- substrate-free GeO₂ film (tetragonal rutile, P42/mnm) with (110) orientation and 6 layers of cations, 2×1 cell, bare, doped with 1 Si for Ge per 36 Å² cell, dopants in the second cation layer: one-shot HSE06 on r²SCAN+rVV10 orbitals and geometries (remark: the same calculation in r2SCAN+rVV10 missed its lab check) energy change on moving Si from the middle of the film to this site (negative if favorable) -0.045 eV per Si